Simulation summary

Calculations on HfZr₂Ga₂ (space group P4/mbm, #127) with DFT (r2SCAN) yield a single-crystal elastic constant C11 of 231 GPa, a single-crystal elastic constant C12 of 60.3 GPa, a single-crystal elastic constant C13 of 93.0 GPa, a single-crystal elastic constant C33 of 151 GPa, a single-crystal elastic constant C44 of 101 GPa and a single-crystal elastic constant C66 of 73.5 GPa. With r2SCAN+rVV10, we obtain for Rb₂BaCdBi₂ (space group Pmc2₁, #26) a n(Bi 6s) per atom summed over filled states of 1.8, a Bi 6s-band center vs. VBM (occupied states) of -9.93 eV, a n(Bi 6p) per atom summed over filled states of 4.7 and a Bi 6p-band center vs. VBM (occupied states) of -1.18 eV. With DFT (r2SCAN), we obtain for Mg₃Au₂Sn (space group P4/mmm, #123) an Au 5d projected DOS at the Fermi level (states/eV per Au atom) of 0.045, a Sn 5s projected DOS at the Fermi level (states/eV per Sn atom) of 0.080 and a Sn 5p projected DOS at the Fermi level (states/eV per Sn atom) of 0.45. With r2SCAN+rVV10, we obtain for Rb₄IrSbCl₁₂ (space group P4/mmm, #123) a magnetization of 0.005 T. With DFT (r2SCAN), we obtain for CeFe₂Si₂ (space group I4/mmm, #139) an ε1 at 633 nm of 0.96 and an imaginary permittivity ε″ at 633 nm of 16. With DFT (r2SCAN), we obtain for Sm3Os (space group Pnma) a g(EF) of 0.74 per eV per atom. With DFT (r2SCAN), we obtain for BaSm₂Ti₃O₁₀ (space group Cmcm, #63) a me*[100] of 0.44 m₀ and an electron m* (∥ c) of 0.53 m₀. With hybrid DFT (HSE06), we obtain for RbBa₄F₁₀ (space group I4/mmm, #139) a maximum absolute site-projected moment within F spheres of 0.26 μB. With r2SCAN+rVV10, we obtain for Cs₂SiTe₂Se (space group C2/m, #12) a valence-band separation Ev1 − Ev2 of 0.00 eV. With r2SCAN+U shifted to the HSE06 gap, we obtain for Tl₂NiHfO₆ (space group R3, #146) a refractive index in the long-wavelength limit of 2.32, an ε_inf of 5.40, a real part of the complex refractive index at 589 nm of 2.53, a birefringence in the long-wavelength limit of 0.169, a birefringence value (Δn) at λ = 589 nm of 0.221 and a direct absorption onset at α = 1 μm⁻¹ of 2.19 eV. Calculations on Au₅Zn₂Ga₂ (space group C2/m, #12) with DFT (r2SCAN) yield a reflectivity for light of wavelength 450 nm of 68 %, a reflectivity for light of wavelength 550 nm of 69 %, a reflectivity for light of wavelength 633 nm of 70 % and a reflectivity for light of wavelength 650 nm of 70 %. With DFT (r2SCAN), we obtain for LaAl₃Ge₃ (space group R-3, #148) a K0 of 64 GPa. With DFT (r2SCAN), we obtain for Mo₃Al₂Si₄ (space group C2, #5) a mean interband ε″ (800–2500 nm) of 11. With r2SCAN+rVV10, we obtain for Sr2ZnBiSb (space group Cmc21) a n(Zn 3d) per atom summed over filled states of 10, a Zn 3d-band center vs. VBM (occupied states) of -7.31 eV, a n(Bi 6s) per atom summed over filled states of 1.8, a Bi 6s-band center vs. VBM (occupied states) of -10.59 eV, a n(Bi 6p) per atom summed over filled states of 4.8 and a Bi 6p-band center vs. VBM (occupied states) of -1.74 eV. With DFT (r2SCAN), we obtain for ReP₃ (space group Pnma, #62) an electron DOS mass mde of 1.1 m₀, a conduction band effective density of states Nc at room temperature of 2.8e+19 cm⁻³, an energy separation to the next conduction band of 0.08 eV, a hole effective mass mh* of 0.56 m₀, a mh* (DOS) of 0.58 m₀ and an effective density of states in the valence band at room temperature of 1.1e+19 cm⁻³. Calculations on ZnMn₂Br₆ (space group C2/c, #15) with r2SCAN+U+rVV10 yield an energy above the convex hull of 68 meV per atom and a D_calc of 4.36 g/cm3. Calculations on Ba₄FeTa₁₀O₃₀ (space group Imm2, #44) with r2SCAN+U yield a VB1–VB2 splitting in the spin channel of the VBM of 0.99 eV and a separation of the valence-band edges of the two spin channels of 0.78 eV. With r2SCAN+U, we obtain for SrCoAsO6 (space group P312) an electric field gradient (EFG) Vzz at oxygen nuclei of -9.61 ×10²¹ V/m², a quadrupole asymmetry parameter for oxygen of 0.93, an O quadrupolar coupling constant CQ (absolute value) of 5.95 MHz and a highest-frequency O NQR line of 1.59 MHz. Calculations on Ti₆AlGe (space group P-6m2, #187) with DFT (r2SCAN) yield a perceptual lightness L* of 80, a CIELAB a* of -1, a CIELAB b* of 4 and a chroma C* of 4. With r2SCAN+rVV10, we obtain for Cs₂Mg₃Te₄ (space group Ibam, #72) an electric field gradient (EFG) Vzz at cesium nuclei of 1.82 ×10²¹ V/m², a quadrupole asymmetry parameter for cesium of 0.08, a Cs quadrupolar coupling constant CQ (absolute value) of 0.151 MHz, a highest-frequency Cs NQR line of 0.032 MHz, an electric field gradient (EFG) Vzz at tellurium nuclei of -8.23 ×10²¹ V/m² and a quadrupole asymmetry parameter for tellurium of 0.38. With GW (G0W0 from HSE06), we obtain for Ba3V2O7 (space group I4/mmm) a calculated Eg (direct) of 2.51 eV, a calculated Eg^SOC of 2.39 eV, a quasiparticle weight at the valence band maximum of 0.74 and a renormalisation factor Z at the conduction-band minimum of 0.75. With r2SCAN+U, we obtain for CaLaMnNbO₆ (space group Pc, #7) a single-crystal elastic constant C46 of 2.4 GPa. With DFT (r2SCAN), we obtain for Zn2NI (space group Pnma) a pressure coefficient of the band gap dE_g/dP of 67.3 meV/GPa, a calculated band gap volume deformation potential of -4.18 eV, a calculated logarithmic volume derivative of the minimum direct bandgap of -3.91 eV and an incompressibility K of 62.1 GPa. Calculations on Fr₂MnV₂O₆Br₂ (space group Cmm2, #35) with r2SCAN+U yield a VB1–VB2 splitting in the spin channel of the VBM of 0.16 eV.